Simulation summary

Formula  Space group  Case  Theory  Remark  Fermi contact hyperfine parameter a of ¹¹⁵In [MHz]  ¹¹⁵In dipolar hyperfine coupling T (A∥ = A_iso + 2T) [MHz]
bixbyite In2O3  No. 206  chromium dopant on an indium site (CrIn), charge +1, spin 1, on the In site with 6 O at a mean 2.19 Å, about C2 symmetry, nucleus: In with 6 O at 2.12 to 2.32 Å, 3.37 Å from the atom with the most spin, mean of 2 alike  HSE  the isotropic part lacks core polarization  31.3  1.10